Computed values

| Compound | System | Method | Remark | Ionization energy [eV] |
|---|---|---|---|---|
| Fe1 Ga1 I2 O2 | ultrathin sheet | HSE06 | doubtful: the k-points may have missed a band edge, or a crossing of bands | 6.02 |
| Hf1 S3 Se3 W2 | ultrathin sheet | PBEsol | doubtful | 5.66 |